Simulation summary

When the O self-interstitial next to the O self-interstitial in α-Al₂O₃ (charge -1, spin 1/2, about C1 symmetry, nucleus: Al with 7 O at 1.89 to 2.17 Å, 1.91 Å from the atom with the most spin) is calculated with hybrid DFT (HSE06) (remark: this charge is never the stable one), the ²⁷Al CQ is 3.63 MHz, the asymmetry parameter η is 0.58, the Voronoi spin population of the atom is -0.007 electrons, the s contribution to the site's PAW-sphere spin magnetisation is -0.004 electrons and the p-projected spin magnetization within the atom's PAW sphere is -0.004 electrons.

When C on N's site in wurtzite AlN in P63mc (charge +2, spin 1/2, about Cs symmetry, nucleus: Al with 4 N at 1.88 to 1.91 Å, 4.96 Å from the atom with the most spin, mean of 2 alike) is calculated with r2SCAN on HSE06 geometries (remark: this charge is never the stable one; the ground state is unsure), the ²⁷Al CQ is -2.25 MHz and the Voronoi spin population of the atom is 0.005 electrons.